cobalt metatitanate in R-3, (0001)-oriented surface, outermost layer Co, subsurface 3 O by r2SCAN+U -> surface formation energy 1.0 J/m2
IrGe₂ in C2/m, (010)-oriented surface, outermost layer IrGe₂, subsurface IrGe₂ by r²SCAN -> surface formation energy 1.5 J/m2
Al₂₀Ti₂Pr in Fd-3m, (110)-oriented surface, outermost layer 1.5 Al (out of 5 Al), subsurface a half-occupied layer of TiAl, 2 Al, 3.5 Al (out of 5 Al) and PrTiAl₅ by r²SCAN -> surface formation energy 1.3 J/m2
ScFe4Si2 in Pnnm, (100) surface, ending in half a plane of Sc over Fe by r²SCAN -> surface formation energy 2.3 J/m2